Simulation summary

## PdZrF6 (R-3)
r2SCAN results
mean Pd spin magnetic moment including the spin polarization it induces: 2 μ_B

## TlMnRuO6 (P312)
r2SCAN results
magnitude of C_Q(O): 4.81 MHz
highest ν_NQR(O): 1.39 MHz

## Cu2SiSeS2 (Imm2)
r2SCAN results
sulfur 3p band centre (filled states only, valence band top at zero): -4.74 eV

## CsRb4KSb2 (P-6m2)
HSE06 results
computed electronic band gap: 0.46 eV

## Co2P5O16 (P2/c)
r²SCAN+U results
cell volume per atom: 12.6 Å3/atom

## Na2Cu2F5 (C2/m)
r2SCAN results
magnetic moment per atom: 0.00 μB per atom

## RbCoO2 (I-42d)
r²SCAN+U results
cell volume per atom: 16.1 Å3/atom

## antiperovskite Y3AlC
r2SCAN results
imaginary dielectric function ε_2 (interband only) at 3 eV: 13
imaginary dielectric function ε_2 (interband only) at 5 eV: 5.5

## Hf3Zr3FeGa2 (P-62m)
r2SCAN results
slope of ln(magnetic moment) vs. ln(volume): 5.20
inverse volume compressibility: 109 GPa

## modified pyrochlore RbFe2F6
r²SCAN+U results
formation energy relative to the convex hull: 0.0 meV/atom
volumetric mass density: 3.90 g/cm3

## NpO2(SO4) (P21/c)
r²SCAN+U results
average Np Bader charge: 3.01 e
average S Bader charge: 4.14 e
average O Bader charge: -1.19 e

## MgGa4Al3 (Pmma)
r2SCAN results
imaginary dielectric function ε_2 (interband only) at 3 eV: 5.3
imaginary dielectric function ε_2 (interband only) at 5 eV: 1.1

## Cs(NH3)OH (C2/m)
r²SCAN+rVV10 results
hole DOS mass m_dh: 14 m_e
300 K effective density of valence-band states N_V: 1.3e+21 cm^-3
energy spacing of the two uppermost valence bands: 0.00 eV

## Sr3Pd4Sn2As2 (P-3m1)
r2SCAN results
free-carrier plasma frequency: 3.87 eV
RMS Fermi velocity: 7.30 ×10⁵ m/s
bulk resistivity × electron mean free path: 24.4 ×10⁻¹⁶ Ω m²
lowest free-carrier plasma energy: 0.39 eV
largest principal plasma frequency: 4.73 eV
ρλ along the most favorable axis: 16.3 ×10⁻¹⁶ Ω m²

## YTa2Fe2 (I4/mmm)
r2SCAN results
V_zz at the Y nucleus: 3.14 ×10²¹ V/m²
(V_xx − V_yy)/V_zz at the Y site: 0.00
V_zz at the Ta nucleus: 23.7 ×10²¹ V/m²
(V_xx − V_yy)/V_zz at the Ta site: 0.00
magnitude of C_Q(Ta): 1814 MHz
highest ν_NQR(Ta): 389 MHz

## BaAu2Ge2 (P4/nmm)
r2SCAN results
density of states at the Fermi energy including spin-orbit interaction: 0.41 per eV per atom

## Ti2N2BrCl (Pmm2)
r²SCAN+rVV10 results
magnitude of C_Q(Cl): 11.5 MHz
highest ν_NQR(Cl): 5.97 MHz

## Y3Fe7B2 (R-3m)
r2SCAN results
average Y Bader charge: 1.47 e
average Fe Bader charge: -0.35 e
average B Bader charge: -0.97 e

## TiVGeC (P63mc)
r2SCAN results
magnitude of C_Q(V): 0.376 MHz
highest ν_NQR(V): 0.081 MHz
V_zz at the Ge nucleus: -19.7 ×10²¹ V/m²
(V_xx − V_yy)/V_zz at the Ge site: 0.00
magnitude of C_Q(Ge): 93.1 MHz
highest ν_NQR(Ge): 15.5 MHz

## Na2CuMnBr6 (P1)
r²SCAN+U+rVV10 results
depth of the opposite-spin VBM below the overall VBM: 0.16 eV
E_CBM(opposite spin) − E_CBM: 3.39 eV

## Ta3Nb4Pd (Pmmm)
r2SCAN results
Ta-5d N(E_F) per eV per Ta atom: 0.76
Nb-4d N(E_F) per eV per Nb atom: 0.87
Pd-4d N(E_F) per eV per Pd atom: 0.35

## NaAgRuCl6 (P-31c)
r2SCAN results
m_h (∥ ab): 3.6 m_e
c-axis hole mass m_h,c: 10 m_e

## BaY2O4 (Cmcm)
r2SCAN results
per-atom electron population of the occupied Ba(5p) states: 5.9
barium 5p band centre (filled states only, valence band top at zero): -10.35 eV
per-atom electron population of the occupied Y(4d) states: 1.2
yttrium 4d band centre (filled states only, valence band top at zero): -1.83 eV
per-atom electron population of the occupied O(2p) states: 5.1
oxygen 2p band centre (filled states only, valence band top at zero): -1.28 eV

## Y2Au6Al3 (R-3c)
r2SCAN results
C_abs/V of a small sphere in water (400–700 nm): 19 μm²/μm³
C_abs/V of a small sphere in water (700–1350 nm): 5.1 μm²/μm³

## Na2YCuF8 (P-1)
r²SCAN + SOC results
spin-splitting energy ΔE (VB): 0.00 meV
valence-band spin-splitting strength α_v: 0.00 eV Å
conduction-band spin splitting: 0.00 meV
SOC-induced spin-splitting parameter α (conduction band): 0.00 eV Å

## Sc5Ru6Sb (Immm), 99Ru Mössbauer parameters
r2SCAN results
average isomer shift relative to Ru metal: -0.30 mm/s

## Ba6PdPt2Au (R3)
r2SCAN results
remark: metallic, and in good metals electrons carry most of the heat
B/G ratio: 2.46
speed of sound (longitudinal): 2.51 km s⁻¹
transverse speed of sound: 1.29 km s⁻¹
average elastic wave velocity v_m: 1.44 km s⁻¹
Debye temperature: 125 K
minimum lattice contribution to the thermal conductivity: 0.24 W/m·K

## Pd5PtIn2 (Pbam)
r2SCAN results
lightness (L*): 85
CIE 1976 a* coordinate: 0.00
b*: 6
C* (CIELAB color): 6

## Sc5Ru3 (P63/mcm)
r2SCAN results
lightness (L*): 80
CIE 1976 a* coordinate: 1
b*: -1
C* (CIELAB color): 1

## Rb2EuI4 (Pbam), 151Eu Mössbauer parameters
r²SCAN+rVV10 results
Eu IS vs. EuF3: -13.8 mm/s
e²qQ for Eu: -8.14 mm/s
V_zz at the Eu nucleus: -6.48 ×10²¹ V/m²
(V_xx − V_yy)/V_zz at the Eu site: 0.79

## CaY2Si3O10 (P-1)
r2SCAN results
shear elastic modulus: 46.0 GPa
modulus of elasticity: 119 GPa
Poisson's ratio σ: 0.29
volumetric mass density: 3.85 g/cm3
inverse volume compressibility: 94.3 GPa
Ranganathan–Ostoja-Starzewski anisotropy index: 2.5

## NdRh3Si2 (Imma)
r2SCAN results
nearest-neighbour Rh–Si distance: 2.41 Å
nearest-neighbour Nd–Rh distance: 3.11 Å